Calculated properties

We ran r²SCAN+rVV10 on an α-In2Se3-type single layer of AlInS2Se whose five atomic planes run S, Al, Se, In, S from the bottom up (relaxed from a polar start, fourfold metal below and sixfold above) (remark: not checked against measurements; another form is lower than the polar one) and found that its thickness between its outer atomic planes is 6.23 Å, its height of the middle anion above the metals' mean is 0.249 Å, its out-of-plane 2D polarization (positive upward) is -16.72 pC/m and its electrostatic potential step (vacuum above minus below) is -1.889 V.